First-principles data

PtTc6W (space group Fm-3m) by r2SCAN+rVV10 → heat of formation 0.01 eV per atom